Calculated properties

At the DFT-PBEsol level, TiCrSn2O8 (Immm) (remark: doubtful: the cell and its end members may not have kept one structure) shows a mixing enthalpy with respect to Cmmm CrSnO4 and Cmmm TiSnO4 of 19.98 meV/atom.